compound	system	theory	remark	ground-state QTAIM charge of Hf [e]	QTAIM charge of Hf in the presence of the core hole, including the hole's charge [e]
aminated (001) surface of monoclinic HfO$_{2}$ with 3.8 bridging NH$_{2}$ and 3.8 bridging OH groups per nm²	surface Hf atom (bonded to 5 O and N, and to C of the adsorbate; 1.3 Å below the adsorbate-free surface's top heavy atom) beside intact adsorbed CO, coverage 0.95 × 10¹⁴ cm⁻²	r2SCAN on r2SCAN+rVV10 geometries	the surface is metastable, as it has a lower form	2.58	2.72